{"compound": "BaHBr2", "space_group": "P2/m", "system": "Sr replacing Ba (Sr_{Ba}) (10-fold site), 1 out of 8", "method": "PET-OMat-S+D3(BJ) (machine-learned potential)", "substitution energy E_sub [eV]": 0.34}
{"compound": "MgSnIn4Se8", "space_group": "R3m", "system": "neutral Mg-on-In antisite (4-fold site), 28-atom cell", "method": "optB86b-vdW", "density of states within about 0.4 eV of the Fermi energy [states/eV per atom]": 0.200}
{"compound": "MgRhZn", "space_group": "I4mm", "method": "HSE06 hybrid DFT", "density of states within about 0.4 eV of the Fermi energy [states/eV per atom]": 0.221}
{"compound": "Ca4Ag2InGa (11-20)", "space_group": "R-3m", "system": "13.0 Å thick film", "method": "TASK", "E_vac − EF [eV]": 2.67}
{"compound": "Y3RhAl3Sn2", "space_group": "P-62m", "method": "r2SCAN meta-GGA", "average volume per atom [Å3/atom]": 21.8}
{"compound": "Zr5Sb3", "space_group": "P6_3/mcm", "system": "neutral Zr monovacancy (V_{Zr}) (8-fold site), 32 atoms per supercell", "method": "HSE06 hybrid DFT", "density of states within about 0.4 eV of the Fermi energy [states/eV per atom]": 0.646}
{"compound": "Mo5S7SeTe2", "space_group": "Cm", "method": "HISS", "calculated smallest direct gap [eV]": 2.015, "hole effective mass mh* harmonically averaged over directions [m_0]": 0.834}
{"compound": "BaLaNO (100)", "space_group": "Pca2_1", "system": "3.7 Å thick film", "method": "optB88-vdW", "electron affinity χ [eV]": 0.51}